Calculated properties

Within HSE06, F on O's site next to Zr on Hf's site in monoclinic HfO2 (P21/c) (charge 0, spin 1/2, on the O site with 3 Hf at a mean 2.08 Å, about C1 symmetry, nucleus: Hf with 7 O at 2.03 to 2.25 Å, 3.37 Å from the atom with the most spin) (remark: hardly checked against measurements for such a metal; the isotropic part lacks core polarization) is found to have an A_iso(¹⁷⁷Hf) of -5.16 MHz and a ¹⁷⁷Hf anisotropic hyperfine parameter b (A∥ = a + 2b) of 0.57 MHz.

The complex formed by F replacing O and Al replacing Zr (F_O–Al_Zr) in ordered Hf₀.₅Zr₀.₅O₂ (Pc, no. 7) (polar orthorhombic phase, Hf and Zr in alternate (001) planes, charge +1, spin 1/2, on the O site with 2 Hf and 1 Zr at a mean 2.11 Å, about C1 symmetry, nucleus: Hf with 7 O at 2.02 to 2.30 Å, 2.3 Å from the atom with the most spin) was studied in PBEsol on HSE06 geometries (remark: a lower, rearranged state exists; the isotropic part lacks core polarization), where its A_iso(¹⁷⁷Hf) equals -7.37 MHz and its ¹⁷⁷Hf anisotropic hyperfine parameter b (A∥ = a + 2b) equals -0.15 MHz.